Q: What does PBEsol give for the point defect V_Ni^0 in cubic NiTi2 (space group Fm-3m, no. 225) (24-atom cell)?
A: The electronic density of states near the Fermi level (within about 0.4 eV) is 1.611 states/eV per atom.

Q: What does r²SCAN+D3(BJ) give for Sb substituting for S (site 4 of 4) in NbW2MoS8 (space group P-6m2) (3.12% Sb)?
A: The electronic density of states near the Fermi level (within about 0.4 eV) is 0.158 states/eV per atom.

Task: estimate the PBE result for the point defect Hf_Ti in O3-NaTiO2 (space group R-3m, no. 166) (14.3% Hf).
Answer: electronic density of states near the Fermi level (within about 0.4 eV) 0.434 states/eV per atom

Q: What does PBEsol give for the point defect V_N^0 (site 2 of 2) in orthorhombic HfTaN2 (space group Amm2, no. 38) (36-atom cell)?
A: The electronic density of states near the Fermi level (within about 0.4 eV) is 0.332 states/eV per atom.

Task: estimate the TPSS result for the point defect Ta_Th in cubic ThSc3As4 (space group Pm-3m, no. 221) (1 in 4).
Answer: electronic density of states near the Fermi level (within about 0.4 eV) 0.292 states/eV per atom

Q: What does AM05 give for a neutral Nb vacancy (site 2 of 2) in HfTaNb2N4 (space group P3m1) (32-atom cell)?
A: The electronic density of states near the Fermi level (within about 0.4 eV) is 0.293 states/eV per atom.

Task: estimate the r2SCAN result for cubic Nb6AlGa (space group Pm-3, no. 200).
Answer: electronic density of states near the Fermi level (within about 0.4 eV) 1.190 states/eV per atom and ΔH_mix relative to Nb3Al (Pm-3n) and Nb3Ga (Pm-3n) -4.077 meV per atom

Q: What does rev-vdW-DF2 give for the point defect Sb_Se (next to 3 Cr) in trigonal CrPtSe4 (space group P-3m1, no. 164) (1 in 16)?
A: The electronic density of states near the Fermi level (within about 0.4 eV) is 0.317 states/eV per atom, the spin polarization near the Fermi level is 28.07 %, the total magnetic moment per cell is 9.594 Bohr magnetons and the max. atomic spin moment m_s is 2.811 Bohr magnetons.

Task: estimate the LDA result for the point defect V_Ge^0 (site 3 of 5) in trigonal Pb2Ge5Si5 (space group P3m1, no. 156) (36-atom cell).
Answer: electronic density of states near the Fermi level (within about 0.4 eV) 0.197 states/eV per atom

Q: What does PBEsol give for Se substituting for P (next to 6 Al) in ScAl2P3 (space group P-6m2) (1 in 12) (remark: doubtful: the average over energy may be far from the value at the Fermi level itself, and can even change the other way)?
A: The electronic density of states near the Fermi level (within about 0.4 eV) is 0.220 states/eV per atom.

Q: What does PBE give for the point defect B_i^0 in Cu3Au-type PdAu3 (32-atom cell)?
A: The electronic density of states near the Fermi level (within about 0.4 eV) is 0.315 states/eV per atom.

Q: What does PBEsol give for the point defect Sn_Sb in cubic Nb6BiSb (space group Pm-3, no. 200) (1 in 4) (remark: doubtful)?
A: The electronic density of states near the Fermi level (within about 0.4 eV) is 0.627 states/eV per atom.

Q: What does SCAN give for trigonal Zr4Al2CN (space group P-3m1, no. 164)?
A: The electronic density of states near the Fermi level (within about 0.4 eV) is 0.351 states/eV per atom.

Q: What does LDA give for K3Ba (space group Fm-3m)?
A: The electronic density of states near the Fermi level (within about 0.4 eV) is 1.159 states/eV per atom and the alloy formation energy referenced to the Im-3m phases of potassium and barium is 131.4 meV per atom.

Q: What does PBEsol give for trigonal MgGeNSb (space group P3m1, no. 156)?
A: The electronic density of states near the Fermi level (within about 0.4 eV) is 0.107 states/eV per atom.

Q: What does r2SCAN give for orthorhombic CoCuInSb (space group Pmn2_1, no. 31)?
A: The electronic density of states near the Fermi level (within about 0.4 eV) is 0.559 states/eV per atom.

Q: What does PBEsol give for the point defect V_Au^0 in trigonal Pd3AuSn2 (space group P-3m1, no. 164) (36-atom cell)?
A: The electronic density of states near the Fermi level (within about 0.4 eV) is 0.367 states/eV per atom.

Task: estimate the PBE result for fluorite-type NiSi2.
Answer: electronic density of states near the Fermi level (within about 0.4 eV) 0.270 states/eV per atom

Q: What does r2SCAN give for the point defect Si_As in cubic NiAsSe (space group P2_13, no. 198) (1 in 8)?
A: The electronic density of states near the Fermi level (within about 0.4 eV) is 0.459 states/eV per atom.

Q: What does LDA give for the point defect Vac_S^0 (site 3 of 3) in trigonal MoVS3Se (space group P3m1, no. 156) (24-atom cell)?
A: The electronic density of states near the Fermi level (within about 0.4 eV) is 0.464 states/eV per atom, the spin polarization near the Fermi level is -6.89 %, the total magnetic moment per cell is 1.155 Bohr magnetons and the max. atomic spin moment m_s is 0.330 Bohr magnetons.

Task: estimate the SCAN result for tetragonal Nb4NiSi (space group P4/mcc, no. 124).
Answer: electronic density of states near the Fermi level (within about 0.4 eV) 0.794 states/eV per atom

Task: estimate the PBE+D3(BJ) result for monoclinic Sn4S2TeSe5 (space group Pm, no. 6).
Answer: electronic density of states near the Fermi level (within about 0.4 eV) 0.165 states/eV per atom and ΔH_mix relative to Sn2SSe3 (P2/m) and Sn2STe3 (P2/m) 11.14 meV per atom

Q: What does PBEsol give for trigonal Sr4Li4AlSn3 (space group P3m1, no. 156)?
A: The electronic density of states near the Fermi level (within about 0.4 eV) is 0.308 states/eV per atom and the ΔH_mix relative to SrLiSn (P63/mmc) and SrLiAl (P63/mmc) is -6.803 meV per atom.

Task: estimate the r2SCAN result for trigonal Hf2TiNb3N6 (space group P3m1, no. 156).
Answer: electronic density of states near the Fermi level (within about 0.4 eV) 0.296 states/eV per atom

Task: estimate the PBE result for trigonal Sn7Si5 (space group P3m1, no. 156).
Answer: electronic density of states near the Fermi level (within about 0.4 eV) 0.190 states/eV per atom

Q: What does r2SCAN give for the point defect Au_Th^0 in orthorhombic ThAu (space group Cmcm, no. 63) (24-atom cell)?
A: The electronic density of states near the Fermi level (within about 0.4 eV) is 0.898 states/eV per atom.

Task: estimate the r2SCAN result for AlB2-type YB2.
Answer: electronic density of states near the Fermi level (within about 0.4 eV) 0.291 states/eV per atom

Task: estimate the LDA result for the point defect V_N^0 (site 1 of 2) in monoclinic In5AlN2Sb4 (space group Pm, no. 6) (24-atom cell).
Answer: electronic density of states near the Fermi level (within about 0.4 eV) 0.265 states/eV per atom

Task: estimate the r²SCAN+D3(BJ) result for the point defect Bi_W in hexagonal NbW2MoSe8 (space group P-6m2, no. 187) (12.5% Bi).
Answer: electronic density of states near the Fermi level (within about 0.4 eV) 0.300 states/eV per atom

Task: estimate the PBE result for triclinic NiAl7 (space group P-1, no. 2).
Answer: electronic density of states near the Fermi level (within about 0.4 eV) 0.419 states/eV per atom

Task: estimate the LDA result for triclinic HfMn3Fe3Si4Ge2 (space group P1, no. 1) (remark: not the ground state).
Answer: electronic density of states near the Fermi level (within about 0.4 eV) 0.808 states/eV per atom, spin polarization near the Fermi level -16.41 % and max. atomic spin moment m_s 1.445 Bohr magnetons

Task: estimate the LDA result for the point defect V_C^0 (site 1 of 2) in orthorhombic HfTa2C3 (space group Immm, no. 71) (30-atom cell).
Answer: electronic density of states near the Fermi level (within about 0.4 eV) 0.273 states/eV per atom